Simulation summary

4H-SiC, H interstitial complexed with a vanadium substitutional on Si, 4H polytype, charge +1, spin 1/2, on the quasi-cubic site of Si, about C1 symmetry, nucleus: C with 3 Si at 1.87 to 1.91 Å and 1 V at 1.89 Å, 1.89 Å from the atom with the most spin by HSE06 -> principal ¹³C hyperfine value (smallest in size) -14.8 MHz, principal ¹³C hyperfine value (middle in size) -15.8 MHz, principal ¹³C hyperfine value (largest in size) -20.9 MHz, core-polarization part of the isotropic ¹³C hyperfine coupling 6.10 MHz
C (Fd-3m), S on C's site next to a vacancy of C, charge -1, spin 1/2, about D3d symmetry, nucleus: C with 4 C at 1.54 to 1.55 Å, 3.18 Å from the atom with the most spin, mean of 6 alike by HSE06 -> principal ¹³C hyperfine value (smallest in size) 6.28 MHz, principal ¹³C hyperfine value (middle in size) 6.47 MHz, principal ¹³C hyperfine value (largest in size) 7.86 MHz, core-polarization part of the isotropic ¹³C hyperfine coupling -0.10 MHz